Within r2SCAN, substitutional Se on the O site (SeO) in alpha-alumina [R$\bar{3}$c] (net spin moment: 1 μB for charge +3, 0 μB for charge +2, metastable defect configuration for charge +3) (remark: one charge is never the lowest (negative U); such values missed their lab check) is found to have an energy released on relaxing charge state +3 from the equilibrium geometry of charge state +2 to its own of 1.06 eV, a HR factor, q = +3, starting at the q = +2 geometry of 22, a ħω_eff, charge state q = +3, along the +3/+2 configuration coordinate of 36 meV, an energy released on relaxing charge state +2 from the equilibrium geometry of charge state +3 to its own of 1.36 eV, a HR factor, q = +2, starting at the q = +3 geometry of 28 and a ħω_eff, charge state q = +2, along the +3/+2 configuration coordinate of 40 meV.